Compound; Case; Theory; Remark; Net spin moment (charge state 0) [μB]; Length of the F atom's shortest bond, to Si (charge state 0) [Å]; Intrinsic atomic orbital (IAO) charge of the F atom (charge state 0) [e]
silicon dangling bond (three carbon neighbors) with added fluorine near the interface between SiO2 and the (1-100) face of 4H-SiC; 0.3 Å on the 4H-SiC side of interface 1; HSE06 hybrid DFT; one site in one model; 0.00; 1.592; -0.52